## 4-atom Cu nanocluster on NH2- and H-functionalized Si(100)-(2×1) (one of each per dimer, all NH2 along one edge of the row), lowest form found, unreacted with the surface
rev-vdW-DF2 results
remark: the same calculation in r2SCAN+rVV10 missed its lab check; an atom lies within the surface; may include a change of the surface itself; includes the cost of raising sunken adatoms to the surface; rests on an intact structure that is metastable against reacting with the surface
binding energy per atom against isolated adatoms (positive if bound): 0.67 eV
energy to detach one atom as an isolated adatom: 0.67 eV

## a 5-atom In cluster on hydroxylated α-Al2O3(0001), with 15.3 bridging OH per nm², lowest form found, unreacted with the surface
rev-vdW-DF2 results
remark: the same calculation in r2SCAN+rVV10 missed its lab check
binding energy per atom against isolated adatoms (positive if bound): 0.74 eV
energy to detach one atom as an isolated adatom: 0.81 eV
binding energy per atom against free atoms (positive if bound): 1.62 eV
energy to split into adsorbed clusters of 3 and 2 atoms: 1.63 eV

## adsorbed silver cluster of 4 atoms on single-layer MoS2, lowest form found, unreacted with the surface
rev-vdW-DF2 results
remark: the same calculation in r2SCAN+rVV10 missed its lab check
binding energy per atom against isolated adatoms (positive if bound): 0.82 eV
energy to detach one atom as an isolated adatom: 1.21 eV
energy per atom relative to the bulk metal: 1.24 eV
binding energy per atom against free atoms (positive if bound): 1.53 eV
energy to split into adsorbed clusters of 2 and 2 atoms: 1.18 eV

## a 6-atom Co cluster on bare monoclinic HfO2(-111), lowest form found, unreacted with the surface
GGA-PBEsol results
remark: the same calculation in r2SCAN+rVV10 missed its lab check; rests on an intact structure that is metastable against reacting with the surface; a cluster changed between flat and heaped in this method; the flat form isn't level
binding energy per atom against isolated adatoms (positive if bound): 1.86 eV
energy to detach one atom as an isolated adatom: 2.42 eV

## a 5-atom Rh cluster on α-cristobalite SiO2(101) with 2.4 OSiMe3 and 2.4 OH per nm², lowest form found, unreacted with the surface
r2SCAN+rVV10 results
remark: this method missed its lab check; an atom lies within the surface; may include a change of the surface itself; rests on an intact structure that is metastable against reacting with the surface
binding energy per atom against isolated adatoms (positive if bound): 1.33 eV
energy to detach one atom as an isolated adatom: 1.95 eV

## a 4-atom Al cluster on Mo(110), lowest form found, unreacted with the surface
r2SCAN+rVV10 results
remark: this method missed its lab check
binding energy per atom against isolated adatoms (positive if bound): 0.32 eV
energy to detach one atom as an isolated adatom: 0.54 eV
energy per atom relative to the bulk metal: -0.79 eV
binding energy per atom against free atoms (positive if bound): 4.53 eV
energy to split into adsorbed clusters of 2 and 2 atoms: 0.54 eV

## Cu_2 cluster on the clean InP(110) surface, lowest form found, unreacted with the surface
r2SCAN+rVV10 results
remark: this method missed its lab check; an atom lies within the surface; includes the cost of raising sunken adatoms to the surface; rests on an intact structure that is metastable against reacting with the surface
binding energy per atom against isolated adatoms (positive if bound): 0.45 eV
energy to detach one atom as an isolated adatom: 0.89 eV

## a 5-atom Mo cluster on bare C54-TiSi2(001), lowest form found, unreacted with the surface
GGA-PBEsol results
remark: the same calculation in r2SCAN+rVV10 missed its lab check; rests on an intact structure that is metastable against reacting with the surface; the thin slab distorts; the surface is metastable, as it has a lower form
binding energy per atom against isolated adatoms (positive if bound): 0.88 eV
energy to detach one atom as an isolated adatom: 0.89 eV
energy per atom relative to the bulk metal: 1.21 eV
binding energy per atom against free atoms (positive if bound): 5.91 eV
energy to split into adsorbed clusters of 3 and 2 atoms: 1.81 eV

## 5-atom Al cluster on the Cu(111) surface, lowest form found, unreacted with the surface
r2SCAN+rVV10 results
remark: this method missed its lab check; a larger cell may hold a lower, longer shape
binding energy per atom against isolated adatoms (positive if bound): 0.45 eV
energy to detach one atom as an isolated adatom: 0.91 eV
energy per atom relative to the bulk metal: -0.04 eV
binding energy per atom against free atoms (positive if bound): 3.78 eV
energy to split into adsorbed clusters of 3 and 2 atoms: 1.12 eV

## Ta_4 cluster on TiN(111) with O at 100% of the next-layer N sites, lowest form found, unreacted with the surface
r2SCAN+rVV10 results
remark: this method missed its lab check; a much lower form may have been missed; a larger cell may hold a lower, longer shape; rests on an intact structure that is metastable against reacting with the surface; an idealized termination
binding energy per atom against isolated adatoms (positive if bound): -0.08 eV
energy to detach one atom as an isolated adatom: 0.54 eV
energy per atom relative to the bulk metal: 2.56 eV
binding energy per atom against free atoms (positive if bound): 5.75 eV
energy to split into adsorbed clusters of 2 and 2 atoms: 2.97 eV

## a 2-atom Mo cluster on bare θ-TaN(0001), ending in Ta, lowest form found, unreacted with the surface
RPBE results
remark: the same calculation in r2SCAN+rVV10 missed its lab check
binding energy per atom against isolated adatoms (positive if bound): 0.36 eV
energy to detach one atom as an isolated adatom: 0.71 eV
energy per atom relative to the bulk metal: 0.53 eV
binding energy per atom against free atoms (positive if bound): 5.12 eV

## Cu_2 on Ge(100)-(2×1) fully terminated by H at one H per dimer atom, lowest form found, unreacted with the surface
GGA-PBEsol results
remark: the same calculation in r2SCAN+rVV10 missed its lab check; an atom lies within the surface; includes the cost of raising sunken adatoms to the surface; rests on an intact structure that is metastable against reacting with the surface
binding energy per atom against isolated adatoms (positive if bound): 0.27 eV
energy to detach one atom as an isolated adatom: 0.54 eV

## Ir2 cluster adsorbed on the bare WC(0001) surface with W termination, lowest form found, unreacted with the surface
GGA-PBEsol results
remark: the same calculation in r2SCAN+rVV10 missed its lab check
binding energy per atom against isolated adatoms (positive if bound): 0.02 eV
energy to detach one atom as an isolated adatom: 0.03 eV
energy per atom relative to the bulk metal: 0.25 eV
binding energy per atom against free atoms (positive if bound): 8.13 eV

## Pd_5 cluster on the clean GaN(10-10) surface, lowest form found, unreacted with the surface
rev-vdW-DF2 results
remark: the same calculation in r2SCAN+rVV10 missed its lab check
binding energy per atom against isolated adatoms (positive if bound): 0.48 eV
energy to detach one atom as an isolated adatom: 0.98 eV
energy per atom relative to the bulk metal: 0.84 eV
binding energy per atom against free atoms (positive if bound): 3.19 eV
energy to split into adsorbed clusters of 3 and 2 atoms: 1.32 eV

## Bi_6/Gr, lowest form found, unreacted with the surface
r2SCAN+rVV10 results
remark: this method missed its lab check
binding energy per atom against isolated adatoms (positive if bound): 1.87 eV
binding energy per atom against free atoms (positive if bound): 2.05 eV
energy to split into adsorbed clusters of 4 and 2 atoms: 1.35 eV
energy to split into adsorbed clusters of 3 and 3 atoms: 2.51 eV

## 3-atom Pd cluster on the Ru(0001) surface, lowest form found, unreacted with the surface
RPBE results
remark: the same calculation in r2SCAN+rVV10 missed its lab check
binding energy per atom against isolated adatoms (positive if bound): 0.13 eV
energy to detach one atom as an isolated adatom: 0.26 eV
binding energy per atom against free atoms (positive if bound): 3.20 eV

## a 4-atom Rh cluster on Ta(110), lowest form found, unreacted with the surface
r2SCAN+rVV10 results
remark: this method missed its lab check
binding energy per atom against isolated adatoms (positive if bound): -0.05 eV
energy to detach one atom as an isolated adatom: -0.03 eV
energy per atom relative to the bulk metal: -0.92 eV
binding energy per atom against free atoms (positive if bound): 6.70 eV
energy to split into adsorbed clusters of 2 and 2 atoms: 0.13 eV

## Au_6 cluster on the clean wurtzite ZnO(10-10) surface, lowest form found, unreacted with the surface
rev-vdW-DF2 results
remark: the same calculation in r2SCAN+rVV10 missed its lab check; a larger cell may hold a lower, longer shape
binding energy per atom against isolated adatoms (positive if bound): 1.07 eV
energy to detach one atom as an isolated adatom: 1.71 eV
energy per atom relative to the bulk metal: 0.82 eV
binding energy per atom against free atoms (positive if bound): 2.55 eV
energy to split into adsorbed clusters of 4 and 2 atoms: 0.71 eV
energy to split into adsorbed clusters of 3 and 3 atoms: 2.02 eV

## a 2-atom Cu cluster on bare β-Mo2N(001), lowest form found, unreacted with the surface
r2SCAN+rVV10 results
remark: this method missed its lab check; the slab's magnetism may be an artefact
binding energy per atom against isolated adatoms (positive if bound): -0.19 eV
energy to detach one atom as an isolated adatom: -0.39 eV
energy per atom relative to the bulk metal: 0.79 eV
binding energy per atom against free atoms (positive if bound): 3.34 eV

## a 3-atom Mo cluster on bare β-Si3N4(0001), lowest form found, unreacted with the surface
rev-vdW-DF2 results
remark: the same calculation in r2SCAN+rVV10 missed its lab check; the surface is metastable, as it has a lower form
binding energy per atom against isolated adatoms (positive if bound): 0.22 eV
energy per atom relative to the bulk metal: 0.85 eV
binding energy per atom against free atoms (positive if bound): 5.91 eV

## adsorbed copper cluster of 2 atoms on single-layer WSe2, lowest form found, unreacted with the surface
HSE06+D3(BJ)//r2SCAN+rVV10 results
remark: the same calculation in r2SCAN+rVV10 missed its lab check
binding energy per atom against isolated adatoms (positive if bound): 0.54 eV
energy to detach one atom as an isolated adatom: 1.07 eV
binding energy per atom against free atoms (positive if bound): 1.59 eV

## 3-atom In cluster on bare NiSi(010), in the setting Pnma, whose b is the shortest axis, lowest form found, unreacted with the surface
r2SCAN+rVV10 results
remark: this method missed its lab check; the thin slab distorts; the surface is metastable, as it has a lower form
binding energy per atom against isolated adatoms (positive if bound): -0.08 eV
energy to detach one atom as an isolated adatom: -0.10 eV
binding energy per atom against free atoms (positive if bound): 3.39 eV

## 2-atom Ir cluster on bare hexagonal La2O3(0001), lowest form found, including any reaction with the surface
rev-vdW-DF2 results
remark: the same calculation in r2SCAN+rVV10 missed its lab check; may include a change of the surface itself; it reacts with the surface, and a lower structure may well be missing
binding energy per atom against isolated adatoms (positive if bound): 1.15 eV
energy per atom relative to the bulk metal: 3.28 eV
binding energy per atom against free atoms (positive if bound): 4.43 eV

## a 6-atom Cu cluster on bare Si0.5Ge0.5(100), with buckled dimers (p(2×2)), lowest form found, unreacted with the surface
GGA-PBEsol results
remark: the same calculation in r2SCAN+rVV10 missed its lab check
binding energy per atom against isolated adatoms (positive if bound): 0.59 eV
energy per atom relative to the bulk metal: 0.56 eV
binding energy per atom against free atoms (positive if bound): 3.52 eV
energy to split into adsorbed clusters of 4 and 2 atoms: 0.71 eV
energy to split into adsorbed clusters of 3 and 3 atoms: 0.90 eV